Simulation summary

When the third intermediate in the aqueous oxidation of the Si-B bond of SiH2(OH)-BH3⁻ (a cluster model of boron-doped silicon) by H2SO5 (3 further explicit waters, etchant at 1 mol/L, its parts already together, multistep oxidation; at this point: adduct) is calculated with ωB97M-V/SMD//B3LYP-D4, the Si-B Wiberg bond order (bond to the leaving group) is 0.36, the intrinsic atomic orbital charge on the central Si is 1.23 e and the intrinsic atomic orbital charge on the leaving B is -0.33 e.